{"formula": "TiSeCl", "sg": "P21/m, No. 11", "xc": "r2SCAN+rVV10", "net spin moment [μB/atom]": 0.0}
{"formula": "RhRuP", "sg": "Pnma, No. 62", "xc": "DFT (PBEsol)", "net spin moment [μB/atom]": 0.0}
{"formula": "InNaGe2O6 pyroxene", "xc": "DFT (r2SCAN)", "net spin moment [μB/atom]": 0.0}
{"formula": "Pb3Au11PtNa3", "sg": "P3m1, No. 156", "xc": "DFT (r2SCAN)", "net spin moment [μB/atom]": 0.0}